According to DFT-HSE06, ordered Ta0.25Nb0.75B [Pm-3m] (+0.8% uniaxial strain parallel to [110]) has a calculated E_gap of 0.00 eV. According to PET-MAD-S 1.6 (machine-learned potential), Ga3AlN3P [Pm] has a ΘD (elastic) of 575.4 K. According to DFT-r2SCAN, RbCoGaF6 [P-31c] has an atomic volume of 16.2 Å³ per atom. According to DFT-PBEsol, Pb2Cd2SnSe5 [C2/m] (remark: doubtful: the gap is so narrow that the bands may be crossed or inverted) has a calculated min. direct gap of 0.464 eV.